According to PBEsol, intermetallic Ba$_{2}$Co$_{3}$Rh$_{3}$Pb$_{4}$ (P6/mmm) (superlattice period 1 + 1) has a heat of formation of 0.05 eV atom⁻¹. At the WC level, Cs3CuAgI (Pmma) (2 + 2 superlattice) (remark: doubtful: it includes the strain energy of another functional's geometry) shows a heat of formation of -0.38 eV atom⁻¹. At the r²SCAN-L level, rhenium gallium silicide (ReGaSi) (P4/nmm) shows a heat of formation of -0.24 eV atom⁻¹. At the RPA@r²SCAN level, YSi2 (P6/mmm) shows a heat of formation of -0.53 eV atom⁻¹. At the rMS-RPBEl level, Y2SnGe (Amm2) (1 + 1 superlattice) (remark: doubtful: it includes the strain energy of another functional's geometry) shows a heat of formation of -0.87 eV atom⁻¹. At the PET-MAD-S 1.6 (machine-learned potential) level, A15 Mo3Ge (Pm-3n) shows a heat of formation of -0.15 eV atom⁻¹. In experiments on Mo3Ge (Pm-3n), the formation enthalpy is -21 kJ/mol. According to RPA@r²SCAN, ZrPtNiCd (F-43m) (remark: doubtful: it includes the strain energy of another functional's geometry) has a heat of formation of -0.56 eV atom⁻¹. According to HSE06, potassium aluminum indium antimonide (K$_{2}$AlInSb$_{2}$) (P2$_{1}$/m) (superlattice period 4 + 4) has a heat of formation of -0.41 eV atom⁻¹.